Computed values

Crystal, Case, Method, E_form [eV]
alpha-PtTi, "neutral point defect Ti_Pt, 32-atom cell, Ti-rich", PET-OMAD-S (machine-learned potential), 0.04